{"formula": "AgInSbS4", "sg": "Imma", "case": "(011)-oriented surface, outermost layer In, subsurface Ag", "xc": "r²SCAN", "work function [eV]": 4.80}
{"formula": "Li2Sr3", "sg": "P42/mnm", "case": "(001) surface, ending in Li over Sr", "xc": "r²SCAN", "work function [eV]": 2.74}
{"formula": "B2 LaMg", "sg": "Pm-3m", "case": "(111) surface, ending in La over Mg", "xc": "r²SCAN", "work function [eV]": 2.40}
{"formula": "lutetium iron silicide (LuFe2Si2)", "sg": "I4/mmm", "case": "(001)-oriented surface, outermost layer Si, subsurface 2 Fe", "xc": "r²SCAN", "work function [eV]": 4.61}
{"formula": "CaSn intermetallic", "sg": "Cmcm", "case": "(001)-oriented surface, outermost layer CaSn, subsurface CaSn", "xc": "r²SCAN", "work function [eV]": 3.65}
{"formula": "Zn3Mn3O8", "sg": "C2/m", "case": "(001) surface, ending in Zn over O", "xc": "r²SCAN", "work function [eV]": 5.25}
{"formula": "Mn3Pt intermetallic", "sg": "P-4m2", "case": "(001)-oriented surface, outermost layer MnPt, subsurface Mn", "xc": "r²SCAN", "work function [eV]": 4.22}
{"formula": "platinum germanide (Pt3Ge)", "sg": "I4/mcm", "case": "(001)-oriented surface, outermost layer 2 Pt, subsurface PtGe", "xc": "r²SCAN", "work function [eV]": 5.33}